Zr26AuP27 (Fm-3m) / r²SCAN / magnetic moment 0.00 μB/atom
LaNi3In6 (Pmmn) / r²SCAN / magnetic moment 0.00 μB/atom
rhombohedral Fe-I boracite (Fe3B7O13I) / r²SCAN / magnetic moment 0.00 μB/atom
Ag8Zn2Ga (C2/m, monoclinic) / r²SCAN / magnetic moment 0.00 μB/atom
Al4Ge2O8(OH)F3 (Pc, monoclinic) / r²SCAN / magnetic moment 0.00 μB/atom
Ti4GeSi7 (P-1) / r²SCAN+rVV10 / magnetic moment 0.00 μB/atom
Ba2Nb5O9 (P4/mmm, tetragonal) / GGA-PBEsol / magnetic moment 0.00 μB/atom
CoW23N48 (C2, monoclinic) / r²SCAN (remark: the magnetic order is undecided) / magnetic moment 0.01 μB/atom
FeSi26C27 (F-43m, cubic) / r²SCAN / magnetic moment 0.07 μB/atom
La2UTe4 (I-42d) / r²SCAN+rVV10 (remark: the magnetic order is undecided) / magnetic moment 0.54 μB/atom
ScAgGe (P-62m, hexagonal) / r²SCAN / magnetic moment 0.00 μB/atom
Ba17Cr12RhS36 (P1) / HSE (remark: the magnetic order is undecided) / magnetic moment 0.17 μB/atom
Bi4GeSe7 (P-3m1, trigonal) / r²SCAN+D4 / magnetic moment 0.00 μB/atom
Th2Cu (I4/mcm, tetragonal) / r²SCAN+rVV10 / magnetic moment 0.00 μB/atom
calcium ferrite-type SrIn2O4 / r²SCAN+rVV10 / magnetic moment 0.00 μB/atom
BiSbOS2 (P4/nmm, tetragonal) / r²SCAN+D4 / magnetic moment 0.00 μB/atom
Cu12Ga3Ge (Pmm2) / r²SCAN / magnetic moment 0.00 μB/atom
La3InO6 (Ia-3, cubic) / r²SCAN+rVV10 / magnetic moment 0.00 μB/atom
MnCo5Ga2 (R-3m, rhombohedral) / r²SCAN / magnetic moment 1.27 μB/atom
Li2ZrI6 (P-31m, trigonal) / r²SCAN+rVV10 / magnetic moment 0.00 μB/atom
AgInSnS4 (Imma) / r²SCAN+rVV10 / magnetic moment 0.00 μB/atom
Tl2O3 (Ia-3) / r²SCAN / magnetic moment 0.00 μB/atom
Ti6TaRe2 (C2/m, monoclinic) / r²SCAN / magnetic moment 0.00 μB/atom
Sr4SnAs4 (P-43n, cubic) / r²SCAN+rVV10 / magnetic moment 0.00 μB/atom
Fe12SiB5 (Immm, orthorhombic) / r²SCAN / magnetic moment 1.51 μB/atom
GaSb3O6 (Cmc21, orthorhombic) / HSE / magnetic moment 0.00 μB/atom
DyHg2Sn (P4/mmm, tetragonal) / r²SCAN (remark: 4f moments left out) / magnetic moment 0.00 μB/atom
In7Te10 (R32, rhombohedral) / r²SCAN / magnetic moment 0.00 μB/atom
ZnAlON (Pmc21, orthorhombic) / r²SCANh / magnetic moment 0.00 μB/atom
Sb5Se5S2 (C2/m, monoclinic) / r²SCAN / magnetic moment 0.00 μB/atom
CuTlAs (P4/nmm, tetragonal) / r²SCAN+rVV10 / magnetic moment 0.00 μB/atom
La3CuGeSe7 (P63) / HSEsol / magnetic moment 0.00 μB/atom